At the rev-vdW-DF2//r2SCAN+rVV10 level, the etch step (*Si)2(*SiH)SiF + HF(g) + H2O(g) → (*Si)(*SiH)SiF2 + *SiH + H2O(g) (HF breaking the Si-Si back bond, with H2O as the proton's relay) on Si(100)-(2×1) slab fully H-capped at the dimers, one H per dimer atom (surface area of 1.18 nm² per cell) (remark: r2SCAN+rVV10 missed its lab check on barriers; a higher saddle may lie on the way; the saddle covers only a later part of the step; the saddle covers only part of the step) shows an ETS − E_products(ads) of 1.47 eV.